{"formula": "rock-salt magnesium selenide", "sg": "Fm-3m", "case": "(1 0 0) surface plane", "xc": "r²SCAN+rVV10", "ionization energy [eV]": 5.53}
{"formula": "Bi2TeS5", "sg": "Pmmn", "case": "(101) surface", "xc": "r²SCAN+rVV10", "ionization energy [eV]": 6.27}
{"formula": "bismuth scandium oxide BiScO4", "sg": "P2/c", "case": "(1 0 1) surface plane", "xc": "r2SCAN", "ionization energy [eV]": 6.00}
{"formula": "zirconium tin oxide ZrSn2O6", "sg": "Pbcn", "case": "(3 1 1) surface plane", "xc": "r2SCAN", "ionization energy [eV]": 6.96}